DFT results

- Y3Al2 in P42/mnm, (100) surface, 12.4 Å film: r2SCAN vacuum work function 3.27 eV